First-principles data

According to DFT (r2SCAN), vacancy-mediated migration of vanadium in titanium boride (TiB2) in P6/mmm (Ti-site substitutional–vacancy pair, vacancy also on the Ti site) (remark: this method missed its lab check; may not be converged with the cell's size) has an extrinsic diffusion activation energy (fixed vacancy concentration) of 5.74 eV.
According to optB86b-vdW on r2SCAN geometries, vacancy-mediated migration of Ta in Ti2CN in I41/amd (ordered alloy, substitutional on the Ti site, paired with a Ti vacancy) (remark: the same calculation in r2SCAN missed its lab check) has an extrinsic diffusion activation energy (fixed vacancy concentration) of 4.61 eV.
According to PBEsol on r2SCAN geometries, vacancy-mediated migration of Pt in niobium silicide (NbSi2) in P6222 (Si-site substitutional–vacancy pair, vacancy also on the Si site) (remark: the same calculation in r2SCAN missed its lab check) has an extrinsic diffusion activation energy (fixed vacancy concentration) of 0.59 eV.
According to PBEsol on r2SCAN geometries, Mn migration by the vacancy mechanism in Ni2Al3 in P-3m1 (on Ni's site, paired with a vacancy of Ni) (remark: the same calculation in r2SCAN missed its lab check; the whole cell distorts, so it may depend on the cell's size) has an extrinsic diffusion activation energy (fixed vacancy concentration) of 2.31 eV.
At the DFT (r2SCAN) level, In migration by the vacancy mechanism in Ni3Si in Pm-3m (starting from In on Ni's site and a vacancy of Ni, whose lowest pair has In moved to Si's site) (remark: this method missed its lab check; an upper bound) shows an extrinsic diffusion activation energy (fixed vacancy concentration) of 0.76 eV.
According to optB86b-vdW on r2SCAN geometries, vacancy-mediated migration of Co in iridium silicide (IrSi) in Pnma (at an Ir lattice site with a paired Ir vacancy, cell axes ordered b < a < c) (remark: the same calculation in r2SCAN missed its lab check) has an extrinsic diffusion activation energy (fixed vacancy concentration) of 2.54 eV.
According to RPBE on r2SCAN geometries, Fe migration by the vacancy mechanism in TiAlN2 in I41/amd (an ordered alloy, on N's site, paired with a vacancy of N) (remark: the same calculation in r2SCAN missed its lab check; a lower path may be missing) has an extrinsic diffusion activation energy (fixed vacancy concentration) of 2.04 eV.
According to PBEsol on r2SCAN geometries, vacancy-mediated migration of Sn in tantalum carbide (Ta2C) in P-3m1 (Ta-site substitutional–vacancy pair, vacancy also on the Ta site) (remark: the same calculation in r2SCAN missed its lab check) has an extrinsic diffusion activation energy (fixed vacancy concentration) of 3.06 eV.
According to DFT (r2SCAN), vacancy-mediated migration of Zr in Ti3SiC2 in P63/mmc (Si-site substitutional–vacancy pair, vacancy also on the Si site) (remark: this method missed its lab check) has an extrinsic diffusion activation energy (fixed vacancy concentration) of 1.15 eV.
At the PBEsol on r2SCAN geometries level, vacancy-mediated migration of Ca in molybdenum silicide (Mo3Si) in Pm-3n (Mo-site substitutional–vacancy pair, vacancy also on the Mo site) (remark: the same calculation in r2SCAN missed its lab check) shows an extrinsic diffusion activation energy (fixed vacancy concentration) of 2.66 eV.
According to RPBE on r2SCAN geometries, vacancy-mediated migration of Fe in molybdenum silicide (MoSi2) in I4/mmm (Mo-site substitutional–vacancy pair, vacancy also on the Mo site) (remark: the same calculation in r2SCAN missed its lab check; may not be converged with the cell's size; an upper bound) has an extrinsic diffusion activation energy (fixed vacancy concentration) of 5.65 eV.
According to optB86b-vdW on r2SCAN geometries, vacancy-mediated migration of Au in tantalum aluminum carbide (Ta2AlC) in P63/mmc (Al-site substitutional–vacancy pair, vacancy also on the Al site) (remark: the same calculation in r2SCAN missed its lab check) has an extrinsic diffusion activation energy (fixed vacancy concentration) of 0.72 eV.
At the optB86b-vdW on r2SCAN geometries level, vacancy-mediated migration of Ti in intermetallic NbAl3 in I4/mmm (Al-site substitutional–vacancy pair, vacancy also on the Al site) (remark: the same calculation in r2SCAN missed its lab check; an upper bound) shows an extrinsic diffusion activation energy (fixed vacancy concentration) of 1.03 eV.
According to DFT (r2SCAN), vacancy-mediated migration of Nb in intermetallic RuTi in Pm-3m (Ti-site substitutional–vacancy pair, vacancy also on the Ti site) (remark: this method missed its lab check) has an extrinsic diffusion activation energy (fixed vacancy concentration) of 2.83 eV.
At the DFT (r2SCAN) level, vacancy-mediated migration of K in titanium silicide (TiSi2) in Cmcm (substituting for Si, with an Si vacancy partner, cell setting a < c < b) (remark: this method missed its lab check) shows an extrinsic diffusion activation energy (fixed vacancy concentration) of 0.39 eV.
At the DFT (r2SCAN) level, V migration by the vacancy mechanism in RhSi in Pnma (on Rh's site, paired with a vacancy of Rh, axes b < a < c) (remark: this method missed its lab check; an upper bound) shows an extrinsic diffusion activation energy (fixed vacancy concentration) of 2.76 eV.
At the RPBE on r2SCAN geometries level, vacancy-mediated migration of Ti in hafnium carbide (HfC) in Fm-3m (Hf-site substitutional–vacancy pair, vacancy also on the Hf site) (remark: the same calculation in r2SCAN missed its lab check; a lower path may be missing) shows an extrinsic diffusion activation energy (fixed vacancy concentration) of 4.75 eV.
According to optB86b-vdW on r2SCAN geometries, vacancy-mediated migration of Ta in titanium silicide (TiSi) in Pnma (substituting for Ti, with an Ti vacancy partner, cell setting b < c < a) (remark: the same calculation in r2SCAN missed its lab check) has an extrinsic diffusion activation energy (fixed vacancy concentration) of 3.76 eV.
According to optB86b-vdW on r2SCAN geometries, vacancy-mediated migration of Pd in titanium carbide (TiC) in Fm-3m (C-site substitutional–vacancy pair, vacancy also on the C site) (remark: the same calculation in r2SCAN missed its lab check) has an extrinsic diffusion activation energy (fixed vacancy concentration) of 2.58 eV.
According to DFT (r2SCAN), vacancy-mediated migration of Ga in intermetallic Mo3Al in Pm-3n (starting from an Ga_Mo–V_Mo pair, whose minimum-energy arrangement puts Ga on the Al sublattice) (remark: this method missed its lab check; an upper bound) has an extrinsic diffusion activation energy (fixed vacancy concentration) of 2.21 eV.
According to PBEsol on r2SCAN geometries, vacancy-mediated migration of Y in intermetallic ScAl in Pm-3m (starting from an Y_Al–V_Al pair, whose minimum-energy arrangement puts Y on the Sc sublattice) (remark: the same calculation in r2SCAN missed its lab check; the whole cell distorts, so it may depend on the cell's size; an upper bound) has an extrinsic diffusion activation energy (fixed vacancy concentration) of 2.41 eV.
According to optB86b-vdW on r2SCAN geometries, vacancy-mediated migration of Rh in molybdenum carbide (MoC) in P-6m2 (Mo-site substitutional–vacancy pair, vacancy also on the Mo site) (remark: the same calculation in r2SCAN missed its lab check) has an extrinsic diffusion activation energy (fixed vacancy concentration) of 2.91 eV.
At the RPBE on r2SCAN geometries level, Ir migration by the vacancy mechanism in RuAl in Pm-3m (on Ru's site, paired with a vacancy of Ru) (remark: the same calculation in r2SCAN missed its lab check) shows an extrinsic diffusion activation energy (fixed vacancy concentration) of 2.37 eV.
At the DFT (r2SCAN) level, vacancy-mediated migration of Pd in zirconium carbide (ZrC) in Fm-3m (C-site substitutional–vacancy pair, vacancy also on the C site) (remark: this method missed its lab check) shows an extrinsic diffusion activation energy (fixed vacancy concentration) of 3.09 eV.